First-principles data

r2SCAN+D3(BJ)-ATM gives triclinic C3H5N9 (P-1) (at 1.5 GPa) a computed minimum direct energy gap of 3.508 eV.

DFT-r2SCAN gives monoclinic Sn3CaSr2O9 (Pm) (on the lattice of Sr2CaTi3O9) a computed minimum direct energy gap of 4.003 eV.

B3LYP predicts that Ag5PO4F2 (Amm2) (+3% uniaxial strain along [100]) has a computed minimum direct energy gap of 2.289 eV.

DFT-HSE06 predicts that rhombohedral MgCN2 (R-3m) has a computed minimum direct energy gap of 5.873 eV and a harmonic mean of the directional hole effective masses of 1.116 m₀.

OFR2 predicts that tetragonal InNaS2 (I-42d) has a computed minimum direct energy gap of 2.122 eV.

HSE06+D3 gives C18H12N4 (P-1) a computed minimum direct energy gap of 2.337 eV.

DFT-PBEsol predicts that orthorhombic NaHS (Pmc21) has a computed minimum direct energy gap of 3.034 eV.

HISS gives monoclinic PdTa2S6 (C2/m) (+1.5% biaxial strain in the (001) plane, other dimensions held) a computed minimum direct energy gap of 1.228 eV.

HSEsol predicts that orthorhombic ordered Ru2Si1.5Ge1.5 (C222) has a computed minimum direct energy gap of 0.820 eV.

r2SCAN+D3(BJ) predicts that monoclinic SbAs3Se6 (P21/m) (+1.6% uniaxial strain along [100]) has a computed minimum direct energy gap of 0.833 eV.

DFT-HSE06 gives tetragonal CaAs2O4 (I4/mmm) a computed minimum direct energy gap of 2.088 eV and a harmonic mean of the directional hole effective masses of 0.604 m₀.

GW (G₀W₀@r2SCAN) gives triclinic ordered Ag2ZnSn0.5Si0.5O4 (P1) (-2.4% biaxial strain in the (100) plane, other dimensions held) a computed minimum direct energy gap of 1.485 eV.

DD-RSH-CAM predicts that Y2ZnSnO6 (C2/m) has a computed minimum direct energy gap of 5.674 eV and a median of the optical transition energies of 11.61 eV.

GW (G₀W₀@HSE06) predicts that monoclinic GaMgF5 (C2/c) (-1.2% biaxial strain in the (100) plane) has a computed minimum direct energy gap of 10.68 eV.

rev-vdW-DF2 predicts that C2N2S3 (Pnma) has a computed minimum direct energy gap of 2.689 eV.

LC-ωPBE gives monoclinic SiSSe (P21/c) (-2% uniaxial strain along [001]) a computed minimum direct energy gap of 8.907 eV and a median of the optical transition energies of 13.04 eV.